Simulation summary

- heavily Bi-doped 4H-SiC (P6_3mc) with 6.25% substitution on the C sublattice (3.0×10²¹ cm⁻³), periodic array of neutral dopants, site beside 4 Si (hexagonal), at the undoped r2SCAN lattice, site symmetry 3m, no spin-orbit coupling: LAK on r2SCAN geometries (remark: not checked against measurements; another form is close in energy, and other methods may prefer it; the valence band edge is ill-defined) computed mean energy of the third-lowest minority-spin impurity band in the gap (above the valence band edge) 2.03 eV, computed bottom of the third-lowest minority-spin impurity band in the gap (above the valence band edge) 1.80 eV, computed top of the third-lowest minority-spin impurity band in the gap (above the valence band edge) 2.54 eV, filling of the third-lowest minority-spin impurity band in the gap 28 %, share on Bi of the third-lowest minority-spin impurity band in the gap 33 %, share on Bi's neighbors of the third-lowest minority-spin impurity band in the gap 23 %
- gaseous TiF2(NMe2)2, name: bis(dimethylamido)difluorotitanium: ωB97X-D3(BJ) Hirshfeld charge q(Ti) 0.60 e, q<sub>Hirshfeld</sub> per F atom -0.27 e, minimum Hirshfeld fragment charge q(NMe₂) of one dimethylamido ligand -0.05 e, highest Hirshfeld charge on an NMe2 ligand -0.01 e
- hexagonal tantalum disilicide (space group P6<sub>2</sub>22, hexagonal), H interstitial defect: LAK + defect scattering theory (remark: not checked against measurements) isotropic average of the dilute-limit defect resistivity per at.% 3.33 μΩ cm per at.%
- one Au adatom on freestanding perfect 1H-WSe<sub>2</sub> monolayer with the in-plane lattice expanded by 4% biaxially: r2SCAN+rVV10 (remark: not checked against measurements) through-plane migration barrier across the sheet from the landing site 2.04 eV